Simulation summary

Compound & Space group & Theory & Result \\
\hline
Co$_2$Ir$_3$NiY$_6$Zn$_3$ & Imm2 & DFT (r2SCAN) & mean distance from Ni to its 10 nearest neighbours 2.836 Å \\
CoNiPdPt$_3$Si$_6$ & Pm & DFT (r2SCAN) & mean distance from Ni to its 10 nearest neighbours 2.606 Å; mean distance from Co to its 10 nearest neighbours 2.580 Å \\